Computed values

BaSrLuAsO6 in F-43m, No. 216 by r2SCAN (remark: doubtful: the cell and its end members may not have kept one structure) => ΔH_mix relative to Ba2LuAsO6 (Fm-3m) and Sr2LuAsO6 (Fm-3m) 6.101 meV per atom